With r²SCAN, we obtain for the (0001) face of α-quartz SiO2 (P3121) (5.5 Å film) (remark: doubtful: it includes the strain energy of another functional's geometry) a surface energy of 2.55 J/m². Measurements on SiO2 (quartz, P3121) find a mean surface energy of 0.78 J/m² (powder). Calculations on the (010) surface of TiTaSi2 (P-6m2) (4.4 Å film) with PBEsol yield a surface energy of 2.10 J/m². With PET-MAD-S 1.6 (machine-learned potential), we obtain for the (1 1 0) face of NbRu2Al intermetallic (P4/mmm) (8.8 Å film) a surface energy of 2.55 J/m². Calculations on the (0 0 1) face of Al (4.0 Å film) with WC (remark: doubtful: it includes the strain energy of another functional's geometry) yield a surface energy of 1.13 J/m². Measurements on Al (fcc, Fm-3m) find a mean surface energy of 1.169 J/m² (polycrystal, ultrasonic measurement). Calculations on the (1 0 0) face of polar orthorhombic ZrO2 (10.5 Å film) with MACE-MPA-0 (machine-learned potential) yield a surface energy of 0.96 J/m². Experiment gives ZrO2 (monoclinic, P21/c) a mean surface energy of 1.9 J/m² (surface enthalpy, derived from calorimetric data). Calculations on the (11-20) surface of L11 PtAg (R-3m) (8.3 Å film) with EAM (force field) yield a surface energy of 1.83 J/m². Calculations on the (0 1 0) face of TiSc2SiO7 (Cm) (13.0 Å film) with rigid-ion Morse (force field) yield a surface energy of 1.51 J/m². Calculations on the (1 0 0) face of C38-type AlMnGe (9.6 Å film) with LDA (remark: doubtful: it includes the strain energy of another functional's geometry) yield a surface energy of 1.72 J/m². With PET-OMAD-S (machine-learned potential), we obtain for the (11-20) face of ordered PbS0.5Se0.5 (R-3m) (4.2 Å film) a surface energy of 0.26 J/m². Calculations on the (010) surface of Al4P3As (Cm) (7.8 Å film) with PBE+D3(BJ) (remark: doubtful: it includes the strain energy of another functional's geometry) yield a surface energy of 1.14 J/m². Calculations on the (11-20) face of NiAl7 intermetallic (P-6m2) (4.2 Å film) with PBEsol yield a surface energy of 1.26 J/m². With revPBE, we obtain for the (1 0 0) face of Cd3SSe2 (I-4m2) (4.3 Å film) (remark: doubtful: it includes the strain energy of another functional's geometry) a surface energy of 0.23 J/m². With r2SCAN+D3(BJ), we obtain for the (1 1 1) face of calcium silicide Ca2Si (Fm-3m) (12.4 Å film) (remark: doubtful: it includes the strain energy of another functional's geometry) a surface energy of 0.65 J/m². With PBEsol, we obtain for the (0 1 0) face of cobalt copper silicide CoCuSi2 (Pmn21) (15.5 Å film) a surface energy of 2.01 J/m². With MACE-MPA-0 (machine-learned potential), we obtain for the (11-20) face of cadmium zinc oxide CdZn2O3 (P3m1) (5.1 Å film) a surface energy of 0.76 J/m². Calculations on the (1 0 0) face of ordered Sn0.5Si0.5O2 (P-421m) (9.1 Å film) with r²SCAN yield a surface energy of 1.07 J/m². Calculations on the (11-20) face of CuPt-ordered GaP0.5As0.5 (R3m) (4.0 Å film) with LDA (remark: doubtful: it includes the strain energy of another functional's geometry) yield a surface energy of 0.83 J/m². With PBEsol, we obtain for the (0 0 1) face of Pb3Se2Te (Immm) (13.2 Å film) a surface energy of 0.39 J/m². Calculations on the (001) surface of TaAsP (P2/m) (12.0 Å film) with SevenNet-l3i5 (machine-learned potential) yield a surface energy of 1.95 J/m². With PBE, we obtain for the (1 1 0) face of antifluorite Li2Se (Fm-3m) (12.8 Å film) a surface energy of 0.43 J/m². Calculations on the (11-20) face of CoCuAl intermetallic (P3m1) (5.3 Å film) with EAM (force field) yield a surface energy of 1.63 J/m². With PBEsol, we obtain for the (10-11) face of calcium cadmium antimonide CaCd2Sb2 (P-3m1) (10.6 Å film) a surface energy of 0.58 J/m². Calculations on the (1 1 0) face of ordered Zr0.5Hf0.5N (P4/mmm) (6.8 Å film) with PBE (remark: doubtful: it includes the strain energy of another functional's geometry) yield a surface energy of 1.44 J/m². With r²SCAN, we obtain for the (11-20) surface of GaAlAsSb (P3m1) (6.3 Å film) (remark: doubtful: it includes the strain energy of another functional's geometry) a surface energy of 0.57 J/m².